DFT results

[harmonic transition-state theory on optB88-vdW//rev-vdW-DF2] surface reaction Ni(CH2CHCH2)2(ads) → Ni(CH2CHCH2)(CH2CHCH)(ads) + H(ads) on NiAl(110) (Al/Ni termination, Al precoverage 12.8 nm⁻²), A = 0.94 nm² (remark: the same calculation in rev-vdW-DF2 missed its lab check on clean surfaces' barriers; the surface itself rearranges; may be too fast, as any rise to the separated fragments isn't counted): log10 of the forward rate constant in s⁻¹ (200 °C) = 4.1, log10 of the forward rate constant in s⁻¹ (300 °C) = 5.6, log10 of the forward rate constant in s⁻¹ (400 °C) = 6.7, log10 of the reaction probability per collision from the gas (300 °C) = 0.0
[harmonic transition-state theory on r2SCAN+rVV10//rev-vdW-DF2] reaction Ru(cymene)* + O* → Ru(cyclo[C(CH(CH2)(CH3))CHCHC(CH3)CHCH])* + OH* on Ru(10-15), cymene: p-cymene (remark: the same calculation in rev-vdW-DF2 missed its lab check on barriers; an adsorbate's ring lies on the surface, and has nearly left its metal): log10 of the forward rate constant in s⁻¹ (200 °C, per site at unit coverages) = -3.2, log10 of the forward rate constant in s⁻¹ (300 °C, per site at unit coverages) = -0.4, log10 of the forward rate constant in s⁻¹ (400 °C, per site at unit coverages) = 1.5
[harmonic transition-state theory on optB88-vdW//rev-vdW-DF2] the reaction CH2CHC* → CHCHC* + H* on Rh(100) (remark: the same calculation in rev-vdW-DF2 missed its lab check on barriers): log10 of the forward rate constant in s⁻¹ (200 °C) = 5.8, log10 of the forward rate constant in s⁻¹ (300 °C) = 7.0, log10 of the forward rate constant in s⁻¹ (400 °C) = 7.9, log10 of the backward rate constant in s⁻¹ (300 °C, per site at unit coverages) = 7.6
[harmonic transition-state theory on RPBE//rev-vdW-DF2] reaction Mo(CH2CHCH2)Cp(CO)2* → MoCp(CO)2* + CH2CHCH2* on Mo(110) precovered with 9.1 CO per nm², A = 1.75 nm² (remark: the barrier may be far too high, as the path may not begin at the reactant's lowest pose; may be too fast, as any rise to the separated fragments isn't counted; the reactant is unbound in this method, so this means little): log10 of the forward rate constant in s⁻¹ (200 °C) = 2.6, log10 of the forward rate constant in s⁻¹ (300 °C) = 4.5, log10 of the forward rate constant in s⁻¹ (400 °C) = 5.9
[harmonic transition-state theory on r2SCAN+rVV10//rev-vdW-DF2] reaction AlH3(N(CH3)3)* → AlH2(N(CH3)3)* + H* on Ir(111) precovered with 1.9 hfac per nm², 1.61 nm² cell, hfac: hexafluoroacetylacetonate (remark: the same calculation in rev-vdW-DF2 missed its lab check on clean surfaces' barriers; it may split as it lands; may be too fast, as any rise to the separated fragments isn't counted): log10 of the forward rate constant in s⁻¹ (200 °C) = 11.7, log10 of the forward rate constant in s⁻¹ (300 °C) = 12.0, log10 of the forward rate constant in s⁻¹ (400 °C) = 12.2
[harmonic transition-state theory on RPBE//rev-vdW-DF2] CH3CH2CCHCCHCH* dissociation into CHCHCCHC* and C2H5* on the Co/Si-terminated CoSi2(110) surface: log10 of the forward rate constant in s⁻¹ (200 °C) = -2.6, log10 of the forward rate constant in s⁻¹ (300 °C) = 0.1, log10 of the forward rate constant in s⁻¹ (400 °C) = 2.0, log10 of the backward rate constant in s⁻¹ (300 °C, per site at unit coverages) = 5.1
[harmonic transition-state theory on rev-vdW-DF2] the reaction ZrCpCl3* + AlCl3* → ZrCpCl2* + AlCl4* on Al-terminated D023-ZrAl3(110) (remark: this method missed its lab check on barriers; further bonds break past the saddle): log10 of the forward rate constant in s⁻¹ (200 °C, per site at unit coverages) = 6.6, log10 of the forward rate constant in s⁻¹ (300 °C, per site at unit coverages) = 7.6, log10 of the forward rate constant in s⁻¹ (400 °C, per site at unit coverages) = 8.2, log10 of the backward rate constant in s⁻¹ (300 °C, per site at unit coverages) = 6.9
[harmonic transition-state theory on rev-vdW-DF2] *Al(CH3)F2 → *Al(CH3)F + *F on the Al/Ru-terminated RuAl(110) facet (remark: this method missed its lab check on barriers): log10 of the forward rate constant in s⁻¹ (200 °C) = 8.0, log10 of the forward rate constant in s⁻¹ (300 °C) = 8.9, log10 of the forward rate constant in s⁻¹ (400 °C) = 9.6, log10 of the backward rate constant in s⁻¹ (300 °C, per site at unit coverages) = 12.9, log10 of the reaction probability per collision from the gas (300 °C) = 0.0
[harmonic transition-state theory on rev-vdW-DF2] reaction Al(dmap)Cl2* → AlCl2* + dmap* on Al/Cu-terminated θ-CuAl2(101), dmap: 1-dimethylamino-2-propoxide (remark: this method missed its lab check on barriers): log10 of the forward rate constant in s⁻¹ (200 °C) = -1.0, log10 of the forward rate constant in s⁻¹ (300 °C) = 1.5, log10 of the forward rate constant in s⁻¹ (400 °C) = 3.4, log10 of the backward rate constant in s⁻¹ (300 °C, per site at unit coverages) = 5.9, log10 of the reaction probability per collision from the gas (300 °C) = -2.2